Computed values

crystal & space group & system & method & remark & result \\
\hline
CuNb$_2$Sb$_3$ & P-4m2 & +0.75% uniaxial strain along [001] & r²SCAN+SOC & - & mean density of states in a window of roughly ±0.2 eV centred on E$_F$ 0.554 states/eV per atom; E$_{strained}$ − E$_{unstrained}$ 0.693 meV/atom; uniaxial stress (tension positive) 1.374 GPa \\
CdSe & P3$_1$21 & - & BLYP & - & mean density of states in a window of roughly ±0.2 eV centred on E$_F$ 0.029 states/eV per atom \\
BaScPt2Zn & I-4m2 & - & LDA & - & mean density of states in a window of roughly ±0.2 eV centred on E$_F$ 0.584 states/eV per atom \\
MoPt$_2$ & I4/mmm & - & r²SCAN & - & mean density of states in a window of roughly ±0.2 eV centred on E$_F$ 0.711 states/eV per atom; Fermi velocity averaged over the Fermi surface 2.386 10⁵ m/s \\
ordered Zr$_{0.5}$Ti$_{0.5}$N & R-3m & - & r²SCAN+SOC & - & mean density of states in a window of roughly ±0.2 eV centred on E$_F$ 0.391 states/eV per atom; Fermi velocity averaged over the Fermi surface 6.805 10⁵ m/s \\
Ba$_2$CuO$_3$ & Immm & +1% uniaxial strain along [001] & LDA & - & mean density of states in a window of roughly ±0.2 eV centred on E$_F$ 0.120 states/eV per atom \\
CaMg$_3$ & Fm-3m & on the lattice of Mg3La & HSEsol & doubtful: the k-mesh, or the interpolation on it, may be too coarse & mean density of states in a window of roughly ±0.2 eV centred on E$_F$ 0.468 states/eV per atom; Fermi velocity averaged over the Fermi surface 7.779 10⁵ m/s \\
AgCo$_2$Y & P4/mmm & - & SCAN+rVV10 & doubtful: it relaxed to a cell whose proportions differ from the given one's by over 8% & mean density of states in a window of roughly ±0.2 eV centred on E$_F$ 0.525 states/eV per atom; Fermi velocity averaged over the Fermi surface 4.628 10⁵ m/s; spin polarization near E$_F$ -31.71 %; max. atomic spin moment m$_s$ 1.616 μ_B \\
Cu$_2$Sc$_3$Zr & P4/mmm & - & vdW-DF3-opt2 & - & mean density of states in a window of roughly ±0.2 eV centred on E$_F$ 0.900 states/eV per atom \\
Ca$_2$InRh$_3$ & R-3m & - & HSE & - & mean density of states in a window of roughly ±0.2 eV centred on E$_F$ 0.394 states/eV per atom; isotropic shear modulus μ (Hill approximation) 43.98 GPa; Hill Young's modulus E$_H$ 116.1 GPa; elastic stiffness constant C$_{11}$ 166.8 GPa; elastic stiffness constant C$_{12}$ 66.76 GPa; elastic stiffness constant C$_{13}$ 75.72 GPa \\
B$_2$RuTi$_2$ & P4/mbm & - & TPSS & - & mean density of states in a window of roughly ±0.2 eV centred on E$_F$ 0.191 states/eV per atom \\
AlFe$_2$Si & P4/mmm & -2.4% biaxial strain in the (100) plane & HSE & - & mean density of states in a window of roughly ±0.2 eV centred on E$_F$ 0.255 states/eV per atom; Fermi velocity averaged over the Fermi surface 6.371 10⁵ m/s; E$_{strained}$ − E$_{unstrained}$ 20.76 meV/atom; average in-plane stress (tensile positive) -13.53 GPa \\
N$_4$Nb$_2$VZr & P3m1 & - & r²SCAN & - & mean density of states in a window of roughly ±0.2 eV centred on E$_F$ 0.261 states/eV per atom \\
Ga$_2$MnNi$_3$ & P-3m1 & - & MS-PBEl & - & mean density of states in a window of roughly ±0.2 eV centred on E$_F$ 0.591 states/eV per atom; spin polarization near E$_F$ -25.44 %; max. atomic spin moment m$_s$ 3.702 μ_B \\
Au$_2$NiSr & R3m & - & LAK & - & mean density of states in a window of roughly ±0.2 eV centred on E$_F$ 0.514 states/eV per atom; Fermi velocity averaged over the Fermi surface 5.390 10⁵ m/s \\
Ag$_3$Pt & P6$_3$/mmc & - & r²SCAN & - & mean density of states in a window of roughly ±0.2 eV centred on E$_F$ 0.269 states/eV per atom \\
Cd$_2$PbSeTe$_2$ & P3m1 & - & optB86b-vdW & - & mean density of states in a window of roughly ±0.2 eV centred on E$_F$ 0.143 states/eV per atom \\
AsB$_2$InSb$_2$ & P3m1 & - & HSE & - & mean density of states in a window of roughly ±0.2 eV centred on E$_F$ 0.226 states/eV per atom; elastic stiffness constant C$_{11}$ 143.2 GPa; elastic stiffness constant C$_{12}$ 41.00 GPa; elastic stiffness constant C$_{13}$ 8.57 GPa; elastic stiffness constant C$_{33}$ 39.23 GPa; elastic stiffness constant C$_{44}$ -2.10 GPa \\
N$_4$RuTa$_3$ & P-6m2 & - & SCAN & - & mean density of states in a window of roughly ±0.2 eV centred on E$_F$ 0.446 states/eV per atom \\
AlMo$_2$Sb$_3$ & P-4m2 & - & optB86b-vdW+SOC & - & mean density of states in a window of roughly ±0.2 eV centred on E$_F$ 0.722 states/eV per atom; max. atomic spin moment m$_s$ 0.478 μ_B; max. abs. orbital moment on a single atom 0.004 μ_B \\
ScZn$_2$Zr & P4/mmm & - & r²SCAN & - & mean density of states in a window of roughly ±0.2 eV centred on E$_F$ 0.798 states/eV per atom; Fermi velocity averaged over the Fermi surface 2.717 10⁵ m/s; direction-averaged Drude plasma frequency 3.547 eV; basal-plane Drude plasma energy ħω_p 3.792 eV; c-axis Drude plasma frequency 2.997 eV; direction-averaged ρλ 14.22 10⁻¹⁶ Ω m² \\
Hf$_2$Se$_4$TaTe$_2$ & P3m1 & +1% uniaxial strain along [1-100] & r²SCAN+D3(BJ)-ATM & - & mean density of states in a window of roughly ±0.2 eV centred on E$_F$ 0.352 states/eV per atom; E$_{strained}$ − E$_{unstrained}$ 0.825 meV/atom; uniaxial stress (tension positive) 1.011 GPa \\
Au$_2$InPt & I-4m2 & - & AM05 & - & mean density of states in a window of roughly ±0.2 eV centred on E$_F$ 0.332 states/eV per atom; Fermi velocity averaged over the Fermi surface 9.017 10⁵ m/s \\
NbNiSn & F-43m & - & TPSS & - & mean density of states in a window of roughly ±0.2 eV centred on E$_F$ 1.182 states/eV per atom; Fermi velocity averaged over the Fermi surface 2.366 10⁵ m/s \\